Computed values

rock salt AlN with Ga on 16.7% of the cation sites (stress-free, one quasi-random Al40Ga8N48 cell) was studied in r2SCAN+rVV10, where its mean qB(Al) equals 2.54 e, its mean qB(Ga) equals 1.80 e and its mean qB(N) equals -2.42 e.
AlN, layered hexagonal, buckling suppressed by constraint, cation-site dopants Zn (16.7%) and V (8.33%) (σ = 0, single SQS configuration, Al36Zn8V4N48) was studied in r2SCAN+rVV10, where its mean qB(Al) equals 2.52 e, its mean qB(Zn) equals 1.17 e, its mean qB(V) equals 2.00 e and its mean qB(N) equals -2.25 e.
wurtzite-structure AlN containing 25 at.% magnesium and 25 at.% hafnium relative to total cations (σ = 0, single SQS configuration, Al24Mg12Hf12N48) was studied in r2SCAN+rVV10, where its mean qB(Al) equals 2.49 e, its mean qB(Mg) equals 1.70 e, its mean qB(Hf) equals 2.32 e and its mean qB(N) equals -2.25 e.
wurtzite-structure AlN containing 8.33 at.% boron and 8.33 at.% lutetium relative to total cations (σ = 0, single SQS configuration, Al40B4Lu4N48) was studied in r2SCAN+rVV10, where its mean qB(Al) equals 2.50 e, its mean qB(B) equals 2.19 e, its mean qB(Lu) equals 1.91 e and its mean qB(N) equals -2.42 e.
Within r2SCAN+rVV10, layered hexagonal (held flat) Al0.83Sc0.17N with Ga on 33.3% of the cation sites (stress-free, one quasi-random Al24Ga16Sc8N48 cell) is found to have a mean qB(Al) of 2.51 e, a mean qB(Ga) of 1.71 e, a mean qB(Sc) of 1.89 e and a mean qB(N) of -2.14 e.
Within r2SCAN+rVV10, w-Al0.75Sc0.25N with 6.25% Si and 2.08% compensating vacancies on the cation sublattice ((0001)-oriented film at -3% biaxial strain, single Al32Sc12Si3N48 special quasirandom structure) is found to have a mean qB(Al) of 2.50 e, a mean qB(Sc) of 1.87 e, a mean qB(Si) of 3.15 e and a mean qB(N) of -2.33 e.
Hf0.5Zr0.5O2 in the tetragonal P42/nmc structure with Al replacing 6.25% of the cations, charge-balanced by vacancies on 1.56% of the O sites (Hf15Zr15Al2O63 SQS supercell, one configuration, matched to the polar phase's (111) plane at -3% biaxial strain, own lowest-energy orientation) was studied in r2SCAN+rVV10 (remark: the tetragonal cell is distorted, and is tetragonal only on average), where its mean qB(Al) equals 2.59 e, its mean qB(Hf) equals 2.72 e, its mean qB(Zr) equals 2.68 e and its mean qB(O) equals -1.37 e.
HfO2 with the monoclinic P21/c structure and dual cation substitution by Al (3.12%) and Ta (3.12%) (σ = 0, single SQS configuration, Hf30AlTaO64) was studied in r2SCAN+rVV10, where its mean qB(Al) equals 2.60 e, its mean qB(Hf) equals 2.72 e, its mean qB(Ta) equals 3.04 e and its mean qB(O) equals -1.36 e.
Within r2SCAN+rVV10, La-substituted wurtzite Al0.83Sc0.17N (2.08% cation-site substitution) (σ = 0, single SQS configuration, Al39Sc8LaN48) is found to have a mean qB(Al) of 2.49 e, a mean qB(La) of 1.77 e, a mean qB(Sc) of 1.88 e and a mean qB(N) of -2.38 e.
Within r2SCAN+rVV10, wurtzite-structure Al0.67Sc0.33N containing 4.17 at.% zinc and 4.17 at.% hafnium relative to total cations (σ = 0, single SQS configuration, Al28Sc16Hf2Zn2N48) is found to have a mean qB(Al) of 2.49 e, a mean qB(Sc) of 1.88 e, a mean qB(Hf) of 2.32 e, a mean qB(Zn) of 1.07 e and a mean qB(N) of -2.22 e.
Within r2SCAN+rVV10, zinc blende AlN with Ca on 16.7% of the cation sites and V on 8.33% of the cation sites (stress-free, one quasi-random Al36Ca8V4N48 cell) is found to have a mean qB(Al) of 2.48 e, a mean qB(V) of 1.96 e, a mean qB(Ca) of 1.42 e and a mean qB(N) of -2.26 e.
Within r2SCAN+rVV10, Sc-substituted AlN in the layered hexagonal phase, kept flat, with Sc at 50% cation-site occupancy (εxx = εyy = +1% referred to the wurtzite phase's (0001) plane, one SQS realization, Al24Sc24N48) is found to have a mean qB(Al) of 2.51 e, a mean qB(Sc) of 1.87 e and a mean qB(N) of -2.19 e.
polar orthorhombic (Pca21) HfO2 with Al on 12.5% of the cation sites and compensating vacancies on 3.12% of the O sites ((001)-oriented film at +2% biaxial strain, single Hf28Al4O62 special quasirandom structure) was studied in r2SCAN+rVV10 (remark: a more distorted form of the stress-free polar phase is lower), where its mean qB(Al) equals 2.58 e, its mean qB(Hf) equals 2.73 e and its mean qB(O) equals -1.40 e.
Hf0.5Zr0.5O2, tetragonal, S.G. P42/nmc, cation sites 6.25% Al and 6.25% Ta (Hf14Zr14Al2Ta2O64 SQS supercell, one configuration, matched to the polar phase's (001) plane at -2% biaxial strain, own lowest-energy orientation) was studied in r2SCAN+rVV10 (remark: the tetragonal cell is distorted, and is tetragonal only on average), where its mean qB(Al) equals 2.59 e, its mean qB(Hf) equals 2.73 e, its mean qB(Zr) equals 2.69 e, its mean qB(Ta) equals 3.03 e and its mean qB(O) equals -1.36 e.
Within r2SCAN+rVV10, wurtzite Al0.67Sc0.33N with Ti on 8.33% of the cation sites and C on 8.33% of the anion sites (σ = 0, single SQS configuration, Al28Sc16Ti4C4N44) is found to have a mean qB(Al) of 2.49 e, a mean qB(Sc) of 1.88 e, a mean qB(Ti) of 1.91 e, a mean qB(N) of -2.23 e and a mean qB(C) of -2.28 e.
Within r2SCAN+rVV10, wurtzite Al0.67Sc0.33N with Si on 8.33% of the cation sites and C on 8.33% of the anion sites (σ = 0, single SQS configuration, Al28Sc16Si4C4N44) is found to have a mean qB(Al) of 2.49 e, a mean qB(Sc) of 1.88 e, a mean qB(Si) of 3.03 e, a mean qB(N) of -2.29 e and a mean qB(C) of -2.79 e.